According to r2SCAN meta-GGA, interstitial Fe in C in Fd-3m (charge +1, 1 unpaired electron) has a Fe–C distance (9th to 10th nearest C atoms) of 2.04 Å and a bond-stretching force constant k between Fe and its 9th through 10th closest C atoms of 8.4 eV/Å².
At the r2SCAN-D4//PBE0-D3(BJ) level, the gas-phase reaction Cu(thd)2 + HF → CuF(thd) + Hthd (thd: 2,2,6,6-tetramethyl-3,5-heptanedionato) (remark: not checked against measurements) shows a reaction enthalpy ΔHr at T = 298 K of 75.0 kJ/mol.
According to optB88-vdW//rev-vdW-DF2, CH3NCHC(CH2)O adsorbed on the NiSi (010) facet terminated by nickel and silicon (b axis shortest, c axis longest) (remark: the same calculation in rev-vdW-DF2 missed its lab check) has a ΔE_form (ref. CH4(g), H2O(g), NH3(g), H2(g)) of 2.60 eV.
At the r2SCAN meta-GGA level, an H atom (neighbours Ga at 1.90 Å (which has 4 O), In at 1.97 Å (5 O); nearest O at 2.48 and 2.61 Å) at an O vacancy holding one H (charge +1; as H on metal; the missing O was bonded to 1 In and 2 Ga; nearest metals Ga at 1.9 Å, Ga at 2.1 Å, In at 2.3 Å, Zn at 2.8 Å and Zn at 3.1 Å) in InGaZnO4 in the amorphous phase (remark: such values missed their lab check, which had only other elements; a learned potential made the glass; includes a lasting rearrangement of the glass) shows a ²H quadrupole coupling C_Q (eQV_zz/h) of 0.045 MHz and an asymmetry parameter of the nuclear quadrupole interaction of 0.21.